Compound & Functional & net change in energy since the start [eV] \\
\hline
SiC: 4H-SiC with 2 C and 1 O added, and 1 Si removed, structure 2cdd54 & r2SCAN meta-GGA & -5.42 \\
HfO2: polar orthorhombic HfO2 with 1 N, 1 Zr and 3 H added, and 1 Hf and 1 O removed, in charge state +2, structure 960dcd & PBEsol & 0.27 \\